Calculated properties

We ran DFT (PBEsol) on scandium monosulphide (ScS) (P63/mmc, No. 194) and found that its density of states within about 0.2 eV of the Fermi level is 0.608 states/eV per atom, its mean Fermi velocity is 3.995 10⁵ m/s, its shear modulus (Hill average) is 68.01 GPa, its Young's modulus (Hill average) is 168.8 GPa, its elastic constant C11 is 170.9 GPa and its elastic constant C12 is 54.47 GPa.
When Sc3Pt2Al (Immm, No. 71) is calculated with DFT (PBEsol), the bulk modulus is 117 GPa.